With HSE06 hybrid DFT, we obtain for O-site N complexed with La-site Y in A-lanthanum oxide (charge 0, spin 1/2, on the O site with 6 La at a mean 2.73 Å, about Cs symmetry, nucleus: La with 6 O at 2.36 to 2.72 Å and 1 N at 2.71 Å, 2.71 Å from the atom with the most spin, mean of 2 alike) (remark: the isotropic part lacks core polarization) an isotropic ¹³⁹La hyperfine coupling a of 23.9 MHz and an axial ¹³⁹La hyperfine coupling b (A∥ = a + 2b) of 14.3 MHz.